P at the [1-10] Σ11 (332) symmetric tilt grain boundary in bcc Mo (X_Mo substitutional at the GB, distance to GB plane 1.9 Å, one X atom per 0.93 nm²) was studied in r²SCAN (remark: this method missed its lab check), where its solute binding energy relative to a substitutional site in bulk Mo, negative if bound equals -1.08 eV.
Within r²SCAN, In at the coincidence interface of Mo(001) with TiN(001) (one solute atom per 0.79 nm², matched at 8:9 surface cells, rotated by 45°, TiN strained by -0.7% and -0.7%) (remark: not checked against measurements; an idealized interface, with no sites tried inside the TiN) is found to have a ΔE_seg for the most stable segregation site, bulk Mo substitutional reference (negative = attractive) of -1.37 eV.